Simulation summary

formula & theory & remark & energy change of the surface reaction, each species adsorbed on its own [eV] \\
\hline
Ru(CH$_2$C(CH)CH$_2$)(CO)$_3$(a) → Ru(CO)$_3$(a) + CH$_2$C(CH)CH$_2$(a) on ruthenium (10$\bar{1}$1) & RPBE//rev-vdW-DF2 & this method puts whole depositions too far uphill; a ligand is bound by another atom than usual & 0.15 \\
the reaction Si(CH3)3(N(CH3)2)* → Si(CH3)3* + N(CH3)2* on Mo(110) & RPBE//rev-vdW-DF2 & not checked against measurements & -0.91 \\